DFT results

ZnO (bulk) [P63mc], etch reaction ZnO(s) + 2 HCl(g) + 2 pyridine(g) → ZnCl2(py)2(g) + H2O(g) (py = pyridine); rev-vdW-DF2//r2SCAN+rVV10 (remark: only r2SCAN+rVV10 has a lab check's verdict); overall reaction energy per atom removed -2.02 eV